Calculated properties

GaAlAsSb in P3m1 by DFT-PBEsol => lattice constant a 4.160 Å, lattice constant c 6.868 Å
KNa$_5$Au$_2$O$_2$ in I4/mmm by MACE-MPA-0 (machine-learned potential) (remark: doubtful: the cell and its end members may not have kept one structure) => energy of mixing from K3AuO and Na3AuO in the Pm-3m structure 8.887 meV/atom
BaPbTi$_2$O$_6$ in I4mm, F$_{O}$ (next to 1 Ti), site fraction 1/18 by SevenNet-0 (machine-learned potential) => substitution energy -0.4 eV
TiSi$_5$C$_6$ in P3m1, neutral Si$_{C}$ (site 4 of 6), 48-atom simulation cell, with respect to the elemental phases by PET-OMat-S (machine-learned potential) => formation energy 3.6 eV
α-Cr(111) surface, slab thickness = 4.9 Å by DFT-r2SCAN => surface energy 3.8 J/m2 [observed: Cr (bcc, Im-3m): mean surface energy 2.32 J/m² (value for 0 K)]
IrPtAl$_3$ in P3m1 by DFT-PBE => volume 16 Å³/atom
ordered Ga$_{0.8}$Al$_{0.2}$P(100) surface in Imm2, slab thickness = 3.9 Å by DFT-PBE => electron affinity 3.7 eV
3C-SiC(110) surface, 9.3 Å film with H-terminated surfaces by DFT-r2SCAN (remark: doubtful: it includes the strain energy of another functional's geometry) => surface energy relative to the bulk and H2 molecules -0.046 J/m²
RuCuAl$_4$ in I422, Ga$_{Al}$, site fraction 1/16 by optB88-vdW => density of states within about 0.4 eV of the Fermi level 0.489 states/eV per atom
WS$_2$ in P6$_3$/mmc, isolated sheet, 1L by rVV10 (remark: doubtful: it includes the strain energy of another functional's geometry) => formation energy -0.8 eV/atom
Cu$_4$InGa$_3$O$_8$ in C2/m, neutral Cu$_{Ga}$ (site 1 of 2), 32 atoms per supercell by DFT (LDA) => mean outward shift of the defect site's first shell of neighbours 0.039 Å, largest shift of a host atom 0.065 Å
Si$_2$CGe in P3m1, neutral Va$_{C}$ (site 1 of 3), 36 atoms per supercell by DFT-PBEsol => density of states within about 0.4 eV of the Fermi level 0.234 states/eV per atom
Mg$_2$Zn$_3$CdO$_6$ in Cm by DFT-r2SCAN => mean distance from Zn to its 4 nearest neighbours 1.984 Å, mean distance from Cd to its 4 nearest neighbours 2.154 Å
monoclinic HfO$_2$(010) surface in P2$_1$/c, slab thickness = 5.2 Å by DFT-PBE (remark: doubtful: the cell's symmetry or starting geometry may have kept it from a lower structure) => electron affinity 1.9 eV [observed: HfO2 (phase not stated): electron affinity 2.7 eV]
In$_4$AlGaSe$_6$, isolated sheet by DFT-PBEsol (remark: doubtful) => electron affinity 4.2 eV
B$_2$AsSb(11$\bar{2}$0) surface in R3m, slab thickness = 7.0 Å by DFT-HSE06 => electron affinity 4.4 eV
ordered Sc$_{0.6}$Al$_{0.4}$N in C2/m by DFT-PBEsol => lattice constant a 10.14 Å, lattice constant b 3.062 Å, lattice constant c 7.473 Å, density 4.260 g/cm³, mean distance to the nearest neighbour 2.102 Å, β of the conventional cell 119.6 °
SnSiO4 in P-421m by rigid-ion Morse (force field) => volume 10 Å³/atom
LiAgF$_2$(110) surface in I$\bar{4}$2d, slab thickness = 9.2 Å by HSE06@PBE => electron affinity 4.2 eV
AgIn in P3m1, (11-20) surface, 9.4 Å film by DFT (LDA) => work function 4.2 eV
PtNiAl2 in Pmn21, (100) surface, 4.1 Å film by DFT-PBE => mean distance to the nearest neighbour 2.488 Å, distance between the film's outermost nuclei 2.120 Å, shortest distance between two atoms 2.449 Å
rutile SnO2 in P42/mnm by DFT-r2SCAN => computed smallest direct gap 1.768 eV [observed: band gap 3.6 eV (n-type)]
NiSe, (11$\bar{2}$0) thin film, ca. 10 Å thick, outermost selenium exchanged for sulfur by DFT-PBEsol => mean distance to the nearest neighbour 2.281 Å, height between the outermost atoms 8.125 Å, distance from a replaced site to the nearest atom of the rest of the film 2.217 Å
Ga$_4$Al$_4$As$_3$Sb$_5$ in P1, neutral Va$_{Ga}$ (site 2 of 4), 32 atoms per supercell by DFT-PBE => mean outward shift of the defect site's first shell of neighbours -0.224 Å, largest shift of a host atom 0.538 Å
PdTe$_2$, (10$\bar{1}$0) thin film, ca. 11 Å thick, outermost tellurium exchanged for selenium by DFT-r2SCAN => work function 5.4 eV
LaYAl$_2$O$_6$ in P4/mmm by DFT-PBEsol => volume 10 Å³/atom
GaAlPSb(11$\bar{2}$0) surface in R3m, slab thickness = 4.1 Å by DFT-PBEsol => ionization potential 5.4 eV
Ba$_2$ZrSnO$_6$ in P4/mmm, neutral F$_{i}$, 30 atoms per supercell by DFT-PBE => largest shift of a host atom 1.701 Å
In$_2$GaAlO$_6$ in R3, neutral Al$_{In}$ (site 1 of 2), 40 atoms per supercell by DFT-PBEsol => computed widest gap near the Fermi level 2.130 eV, computed gap between filled and empty levels 2.130 eV
triclinic In4Sb4SeSTe10 in P1 by PBE+D3(BJ) => mean distance from S to its 3 nearest neighbours 2.723 Å
trigonal Te(10$\bar{1}$1) surface in P3$_1$21, slab thickness = 15.8 Å by DFT-PBEsol (remark: doubtful: the cells may differ in a second way, such as a distortion that only some of them made, so their differences needn't come from the stated change) => surface energy 0.3 J/m2
MgO, (110) thin film, ~7 Å thick by TPSS => ionization potential 4.5 eV